Simulation summary

formula	space group	system	method	result
Bi3InS6	#160	-	r2SCAN meta-GGA	elastic shear modulus 10 GPa; elastic modulus 27 GPa
Cd5ZnO6	#12	Be_i	r2SCAN meta-GGA	V(host + one Be atom) − V(host) 17.5 Å^3; ΔM_tot of the cell on adding one Be atom 0.00 μB
LiYSi	P-62m	-	r2SCAN meta-GGA	ρ_calc 3.40 g/cm3; energy relative to competing phases -68 meV per atom; energy of cohesion 4.12 eV/atom; total DOS at the Fermi energy 0.06 per eV per atom
Lu7InTa8O32	C2	-	r2SCANh	formation energy per atom -3.43 eV/atom